{"compound": "free-standing (01-11) film of 6 cation layers cut from hexagonal (P-3m1) La₂O₃", "system": "indexed with a = 3.9 Å, b = 3.9 Å, c = 6.1 Å, (2×1) slab, each surface with 3 adsorbed HF per 55 Å²", "method": "r2SCAN+rVV10", "remark": "not checked against measurements", "mean bond length of OH bound to 2 cations (at the surface) [Å]": 2.52, "mean Bader charge of OH bound to 2 cations (at the surface) [e]": -0.74, "mean bond length of H2O bound to 2 cations (at the surface) [Å]": 2.78, "mean Bader charge of H2O bound to 2 cations (at the surface) [e]": -0.01}
{"compound": "unsupported (100) nanosheet comprising 6 cationic layers of c-ZrO₂ (Fm-3m)", "system": "H₂O uptake: 2 per 26 Å² per face", "method": "r2SCAN+rVV10", "remark": "not checked against measurements; the film left that phase as it relaxed, and what it became depends on the search; sensitive to the arrangement of H", "mean bond length of OH bound to 2 cations (at the face with the higher vacuum level) [Å]": 2.21, "mean Bader charge of OH bound to 2 cations (at the face with the higher vacuum level) [e]": -0.68}